Calculated properties

With r²SCAN, we obtain for orthorhombic MoNi3 (Pmmn) a formation energy of -0.06 eV per atom. With PET-OMat-S (machine-learned potential), we obtain for tetragonal ZrTi2VGe2 (P4mm) a formation energy of -0.49 eV per atom. Calculations on MgTi2Au3 (P4/mmm) with DFT-LDA (remark: doubtful: it includes the strain energy of another functional's geometry) yield a formation energy of -0.46 eV per atom. With vdW-DF-C09, we obtain for cubic barium tin oxide (Pm-3m) a formation energy of -2.57 eV per atom.